First-principles data

With PET-OMAD-S (machine-learned potential), we obtain for Nb5Al2C3 (R-3m) (+0.75% biaxial strain in the (0001) plane) an energy relative to the unstrained cell of 1.337 meV/atom and a mean in-plane stress, positive in tension of 2.073 GPa.

With DFT (PBEsol), we obtain for TiTaNbC3 (P-3m1) a density of states within about 0.4 eV of the Fermi level of 0.315 states/eV per atom.